Computed values

Within r2SCAN meta-GGA, a neutral Cu vacancy in CuAlGeSiP4 [I-4] is found to have a net magnetic moment of the vacancy supercell relative to the pristine supercell of 0.00 μB. tetragonal Na₂O₄TlV [I4̄2m] was studied in r2SCAN meta-GGA, where its theoretical derivative of the energy gap with respect to ln V equals 1.02 eV, its band gap pressure coefficient equals -21.0 meV per GPa and its theoretical dE_g^dir/d ln V equals 1.20 eV. Within r2SCAN meta-GGA, trigonal F₇GaPb [P3₁21] is found to have a magnetic moment of 0.00 μ_B/atom. Within r2SCAN meta-GGA, Y4Mg3S9 [I41/amd] is found to have a crystal density of 3.12 g/cm3, an E_compound − E_competing phases of 55 meV/atom and a cohesive energy (E_coh) of 5.09 eV atom⁻¹.